DFT results

Crystal & Space group & Functional & Average electron effective mass [m_e] \\
\hline
LiTlY2Cl8 & P2/m & r²SCAN+rVV10 & 2.20 \\
BaTi6O11 & Cmc21 & r²SCAN+U & 2.70 \\